DFT results

Within LAK on r2SCAN geometries, a Zn atom (bonded to 4 O; to 5 O without the defect; 3.75 Å from the defect) at an O vacancy holding one H (charge -1; as H on metal; the missing O was bonded to 2 In and 2 Zn; nearest metals Zn at 1.9 Å, In at 2.1 Å, In at 2.3 Å, Zn at 2.7 Å and Zn at 3.2 Å) in amorphous In-Zn oxide (In:Zn = 1:2) (remark: such values missed their lab check; a learned potential made the glass; it may ionize in a larger cell; metals trap two of the electrons, and in HSE06 such forms are almost never as stable as charge +1) is found to have a quadrupole coupling C_Q of ⁶⁷Zn of 23.3 MHz.

Na at an interstitial site (Na_i) in sphalerite (ZnS) was studied in DD-RSH-CAM + a hydrogenic model with r2SCAN's band mass (remark: a lower state may be missing; this method missed its lab check), where its transition level above valence band (+1/0) equals 4.06 eV and its transition level below conduction band (+1/0) equals 0.04 eV.

Within r2SCAN+rVV10, Be/Si co-substituted AlN in the layered hexagonal phase, kept flat, with cation-site fractions of 8.33% and 8.33%, respectively (fully relaxed, single Al40Be4Si4N48 SQS) is found to have an effective coordination number of Al of 4.6, a mean bond length of Al of 1.932 Å, an effective coordination number of Be of 3.5, a mean bond length of Be of 1.816 Å, an effective coordination number of Si of 4.4 and a mean bond length of Si of 1.821 Å.

Ru_i in amorphous CaMgSi2O6 (q = +4, E_F = E_g/2 above the VBM, average of the lowest-energy sites of all cells) was studied in HSE06 on r2SCAN geometries (remark: not checked against measurements; a learned potential made the glass), where its solution energy (against a free Ru atom) equals -0.44 eV.

An ordered monolayer of the carboxylic acid C7H5F9O2 (R-COOH → RCOO* + ½ H2, R = 1H,1H,2H,2H-perfluorohexyl) on adsorbate-free Ni(111) surface (2.75 molecules/nm², 1 per cell) was studied in rev-vdW-DF2 (remark: not checked against measurements; uncertain by about 0.2 μB), where its change in the ferromagnetic slab's spin moment on coating equals 0.0 μB per molecule.

A Cl atom (in AlCl2; bonded to Al) of the adsorbed product of the step O-H* + AlCl3 → O-AlCl2* + HCl on hydroxylated β-Ga2O3(010) surface with 5.8 terminal and 5.8 bridging OH groups per nm² (areal coverage of 0.73 per square nanometer) was studied in r2SCAN on r2SCAN+rVV10 geometries (remark: the product may have lower forms), where its Bader charge of Cl (ground state) equals -0.82 e, its Bader charge of Cl (with the core hole, counting its charge) equals 0.02 e and its adsorbate's gain of Bader electrons with the core hole (which overstates the charge transfer) equals 0.16.

As_Se-substituted γ-InSe (R3m) at an As fraction of 6.25% on the Se site, 1.1×10²¹ cm⁻³ (3D bulk layered phase, charge-neutral ordered dopants, site bonded to 3 In, lower half of its layer along z, undoped r2SCAN+rVV10 cell, 3m dopant site, no spin-orbit) was studied in LAK on r2SCAN+rVV10 geometries (remark: the same calculation in HSE06 missed its lab check; another form is close in energy, and other methods may prefer it), where its rise of the absorption edge (undoped host with as many holes in rigid bands) equals 0.878 eV, its optical effective mass (undoped host with as many holes in rigid bands) equals 0.677 m_e and its unscreened plasma energy (undoped host with as many holes in rigid bands) equals 1.47 eV.

Within r²SCAN, a Zn atom (neighbours O at 1.89, 1.94, 1.96 and 2.06 Å; nearest metal In at 2.97 Å; 2.29 Å from the defect) at interstitial H (charge +1; as a hydroxyl; nearest metals Zn at 2.3 Å, Zn at 2.5 Å, In at 2.6 Å, In at 2.8 Å and In at 2.8 Å) in amorphous In-Ga-Zn oxide (In:Ga:Zn = 3:1:1) (remark: such values missed their lab check; a learned potential made the glass; includes a lasting rearrangement of the glass) is found to have a quadrupole coupling C_Q of ⁶⁷Zn of 32.1 MHz and a field-gradient asymmetry η of 0.60.

Within HSE, a vacancy–Zn defect pair (V_Ga–Zn_Ga) in GaN (charge -1, spin 3/2, about C1 symmetry, nucleus: Ga with 4 N at 1.93 to 1.95 Å, 5.16 Å from the atom with the most spin) (remark: the sign means little, as η is near 1) is found to have a quadrupole coupling eQVzz/h of ⁶⁹Ga of -8.70 MHz and a field-gradient asymmetry η of 0.93.

a substrate-free film of 6 cation layers cut parallel to (10-10) from a wurtzite-type AlN crystal (P63mc) (3x2 cell, bare film, Sc-doped at 1 Al sites, cell area 92 Å², dopants in the 2nd cation layer) was studied in PBEsol on r2SCAN+rVV10 geometries (remark: the same calculation in r2SCAN+rVV10 missed its lab check), where its segregation energy from the film's middle (negative if favorable) equals -0.117 eV per Sc.

A Fe dopant on a Ge site (Fe_Ge) in tetragonal GeO2 (charge +1, spin 3/2, about D2h symmetry, nucleus: Fe with 6 O at 1.84 to 1.88 Å, part of the defect and with the most spin) was studied in HSE (remark: transition-metal guests' couplings missed their lab check; the orbital term is left out, and may be large), where its principal ⁵⁷Fe hyperfine value (smallest in size) equals -12.5 MHz, its principal ⁵⁷Fe hyperfine value (middle in size) equals -14.8 MHz, its principal ⁵⁷Fe hyperfine value (largest in size) equals -15.6 MHz and its core-polarization part of the isotropic ⁵⁷Fe hyperfine coupling equals -32.8 MHz.

a (001)-oriented ferroelectric PbZr0.5Ti0.5O3 film (P4mm) sandwiched between short-circuited rhodium-terminated RhAl(001) electrodes (16 cation planes thick, ending in (Zr,Ti)O2 below and PbO above, ordered alloy, CsCl-type RhAl strained to fit the film, abrupt single-domain model) was studied in LDA on r2SCAN+rVV10 geometries (remark: not checked against measurements; the electrode is strained by up to 5.2%), where its energy difference between the polarities (polarized up minus down) equals 0.10 J/m².

An In atom (bonded to 5 O at 2.08 to 2.37 Å) in amorphous mixed oxide of indium, gallium and zinc in the atomic proportions 10:1:1 (pristine, quenched model 7) was studied in r²SCAN (remark: such values missed their lab check, which had only other elements; a learned potential made the glass), where its quadrupole coupling C_Q of ¹¹⁵In equals 219 MHz and its field-gradient asymmetry η equals 0.45.

A Zr–Ge defect pair (Zr_Al–Ge_Al) in AlN (charge +1, spin 1/2, about Cs symmetry, nucleus: N with 1 Ge at 1.85 Å, 2 Al at 1.91 Å and 1 Zr at 2.24 Å, 2.24 Å from the atom with the most spin) was studied in DD-PBE0 on HSE06 geometries (remark: this charge is never the stable one), where its quadrupole coupling eQVzz/h of ¹⁴N equals 1.97 MHz and its net spin on the atom (in its Voronoi cell) equals 0.051 electrons.

An ordered monolayer of the thiol C12H26S (R-SH → RS* + ½ H2, R = dodecyl) on bare Al(111) (3.63 molecules per nm², 1 per cell) was studied in r2SCAN+rVV10 on rev-vdW-DF2 geometries (remark: not checked against measurements), where its work function of the uncoated surface equals 4.17 eV.

Within PBE0-D3(BJ) on r2SCAN+rVV10 geometries, the reaction Si-N + HBr → Si-Br + H-N of one molecule with one Si-N bond in Si4O5N2 glass (for a single 1.75 Å bond selected for its low transition-state energy, attacked Si coordinated by 2 O and 2 N, leaving N by 3 Si at 115° and 129° to that bond) (remark: not checked against measurements; a learned potential made the glass) is found to have an energy of the molecule beside the bond before it reacts (relative to the free gas and the empty glass) of -0.46 eV.